## amorphous HfO2 sandwiched between TaN(001) electrodes with 4.8 additional O atoms/nm², Ta atom (bonded to 5 N at 1.98 to 2.40 Å and 1 O at 2.23 Å; 2.0 Å from the defect's centre; in the electrode's outer plane) at an O vacancy (2.0 Å into the amorphous HfO2 from the electrode's outer plane) in a stack
LAK ΔSCF on r2SCAN geometries results
remark: atoms' shifts narrowly missed their lab check; one small model of the interface; the stack has a lower, rebuilt form; includes a wider rearrangement of the stack; atoms move off their sites; a lower structure may be missing
Ta 4f core-level shift relative to the same atom in the defect-free structure: 0.07 eV